Calculated properties

HISS gives elpasolite Rb2NaCrF6 a highest spin moment of any atom of 2.593 Bohr magnetons.

EV93 predicts that the BaMnP2Se8(10-10) surface (space group P-3, No. 147) (5.3 Å thick film) has a highest spin moment of any atom of 3.741 Bohr magnetons.

WC predicts that the Rb2Ni3S4(110) surface (space group Fmmm, No. 69) (7.5 Å thick film) has a highest spin moment of any atom of 0.582 Bohr magnetons.

TASK gives a Re_Zr center (4-fold site) in Zr3GeO8 (space group I-42m, No. 121) (doped with 16.7% rhenium) (remark: doubtful: differences from other cells or methods may come from unequal k-meshes, smearings or other settings) a highest spin moment of any atom of 2.687 Bohr magnetons.

HSE06+D3(BJ) gives a sheet of Mn2CoO6 (space group C2/m) (1 layer) (remark: not the ground state) a highest spin moment of any atom of 2.805 Bohr magnetons.

WC predicts that MoBiF6 (space group R-3) has a highest spin moment of any atom of 2.403 Bohr magnetons.

DFT (PBEsol) gives the NbRhSb(110) surface (space group F-43m, No. 216) (8.7 Å thick film) a highest spin moment of any atom of 0.000 Bohr magnetons.

r2SCAN meta-GGA gives Mn2Cr3GaS8 (space group R-3m, No. 166) a highest spin moment of any atom of 4.265 Bohr magnetons.